At the Stillinger-Weber (force field) level, CdHg6SeTe2S4 (Cm) shows an isotropic aggregate VS of 1.648 km s⁻¹ and a Debye temperature ΘD from the average sound velocity of 181.9 K.
According to MACE-MPA-0 (machine-learned potential), HfTiNiSi2 (Pmc2_1) has an isotropic aggregate VS of 3.355 km s⁻¹ and a Debye temperature ΘD from the average sound velocity of 453.8 K.
According to LDA, Cr4Ru8BeSn3 (Pm-3m) (remark: not the ground state) has an isotropic aggregate VS of 3.074 km s⁻¹ and a Debye temperature ΘD from the average sound velocity of 430.8 K.
According to PBEsol, LaYMg5Cd (P4/mmm) has an isotropic aggregate VS of 2.623 km s⁻¹ and a Debye temperature ΘD from the average sound velocity of 300.0 K.
At the PET-OMat-S (machine-learned potential) level, Co3Rh5Zn4B4 (P1) shows an isotropic aggregate VS of 2.938 km s⁻¹ and a Debye temperature ΘD from the average sound velocity of 433.7 K.
At the PET-MAD-S 1.6 (machine-learned potential) level, FrRbK2Br2Cl2 (P2/m) shows an isotropic aggregate VS of 1.589 km s⁻¹ and a Debye temperature ΘD from the average sound velocity of 155.3 K.
At the MACE-MPA-0 (machine-learned potential) level, Zr3ON (R3c) shows an isotropic aggregate VS of 3.669 km s⁻¹ and a Debye temperature ΘD from the average sound velocity of 498.0 K.
At the MACE-MPA-0 (machine-learned potential) level, Nb6ZrV2Cr3 (Cmmm) shows an isotropic aggregate VS of 1.747 km s⁻¹ and a Debye temperature ΘD from the average sound velocity of 234.1 K.
According to r2SCAN, TaNb5In2 (I4/mmm) has an isotropic aggregate VS of 2.584 km s⁻¹ and a Debye temperature ΘD from the average sound velocity of 323.6 K.
At the MACE-MPA-0 (machine-learned potential) level, Y2ScWHf3N8 (C2/m) shows an isotropic aggregate VS of 3.732 km s⁻¹ and a Debye temperature ΘD from the average sound velocity of 526.8 K.
According to MACE-MPA-0 (machine-learned potential), Zr2TaVNb12 (Imm2) has an isotropic aggregate VS of 1.272 km s⁻¹ and a Debye temperature ΘD from the average sound velocity of 163.2 K.
At the PET-OMat-S (machine-learned potential) level, Ru2Co8In5Ga (I4/mmm) shows an isotropic aggregate VS of 2.285 km s⁻¹ and a Debye temperature ΘD from the average sound velocity of 314.6 K.
At the r2SCAN level, YSc3BiTe3 (Amm2) shows an isotropic aggregate VS of 2.304 km s⁻¹ and a Debye temperature ΘD from the average sound velocity of 254.8 K.
According to PET-OMat-S (machine-learned potential), Pt4Sn3GeSe4 (P1) has an isotropic aggregate VS of 2.223 km s⁻¹ and a Debye temperature ΘD from the average sound velocity of 268.3 K.
According to MACE-MPA-0 (machine-learned potential), GdY2Zn6Al6 (Fmmm) has an isotropic aggregate VS of 3.110 km s⁻¹ and a Debye temperature ΘD from the average sound velocity of 387.2 K.
According to MACE-MPA-0 (machine-learned potential), Ru3Co2Rh3 (Pmm2) has an isotropic aggregate VS of 3.487 km s⁻¹ and a Debye temperature ΘD from the average sound velocity of 488.0 K.
At the PBEsol level, FeCo4Ni4 (I4/mmm) shows an isotropic aggregate VS of 3.447 km s⁻¹ and a Debye temperature ΘD from the average sound velocity of 523.4 K.
According to PBEsol, SrPb5Te6 (P-31m) has an isotropic aggregate VS of 1.605 km s⁻¹ and a Debye temperature ΘD from the average sound velocity of 164.2 K.
At the PBEsol level, Ca2NbN3 (C2/c) shows an isotropic aggregate VS of 3.628 km s⁻¹ and a Debye temperature ΘD from the average sound velocity of 489.2 K.
According to GFN1-xTB (tight binding), Al6NP3As2 (Pm) has an isotropic aggregate VS of 3.351 km s⁻¹ and a Debye temperature ΘD from the average sound velocity of 411.6 K.
According to Tersoff (force field), Si11Ge (C2) has an isotropic aggregate VS of 3.295 km s⁻¹ and a Debye temperature ΘD from the average sound velocity of 406.5 K.
At the r2SCAN level, Y5LuRu4Ni2 (I4/mmm) shows an isotropic aggregate VS of 2.470 km s⁻¹ and a Debye temperature ΘD from the average sound velocity of 306.9 K.
At the PET-OMat-S (machine-learned potential) level, Na2SnI3Cl (Amm2) shows an isotropic aggregate VS of 1.330 km s⁻¹ and a Debye temperature ΘD from the average sound velocity of 131.5 K.
At the r2SCAN level, SrCa3Pd4Ag4 (Pmm2) shows an isotropic aggregate VS of 2.069 km s⁻¹ and a Debye temperature ΘD from the average sound velocity of 252.1 K.